Computed values

| compound | space group | system | functional | remark | result |
|---|---|---|---|---|---|
| hexagonal LaRu | P63/mmc | - | PET-MAD-S 1.6 (machine-learned potential) | - | heat of formation -0.15 eV/atom |
| tetragonal Ca4In2O | I41/amd | - | SevenNet-0 (machine-learned potential) | doubtful: it relaxed to a cell whose proportions differ from the given one's by over 8% | second-order elastic constant C44 18.92 GPa; VRH Poisson's ratio 0.295; polycrystalline longitudinal elastic wave velocity vl 4.199 km s⁻¹; polycrystalline shear wave velocity 2.265 km s⁻¹; θD from the mean sound velocity 258.2 K |
| BaBr2F8 | I-4 | neutral Ba vacancy (8-fold site), 44-atom cell | r2SCAN | - | average outward breathing displacement of the defect's nearest neighbours 0.031 Å; maximum atomic displacement in the host lattice 0.159 Å |
| monoclinic Cs5H4Br (110) surface | C2/m | 13.0 Å slab | PBEsol | - | valence band maximum below the vacuum level 2.96 eV |
| hexagonal BaNi3 (10-10) surface | P63/mmc | 10.6 Å slab | HSE06 | doubtful | vacuum work function 2.78 eV |
| tetragonal Ta3B2 | P4/mbm | Ga substitutional on B (GaB), 12.5% Ga-doped | SCAN | doubtful: the average over energy may be far from the value at the Fermi level itself, and can even change the other way | electronic DOS in a window of about ±0.4 eV centered on the Fermi energy 0.281 states/eV per atom |
| BaCuGa3 | I4mm | - | LDA | doubtful: it includes the strain energy of another functional's geometry | heat of formation -0.37 eV/atom |
| hexagonal Hf4C2AsTe (11-20) surface | P-6m2 | 6.9 Å slab | HSE12s | doubtful: it includes the strain energy of another functional's geometry | surface energy per unit area 2.04 J m⁻² |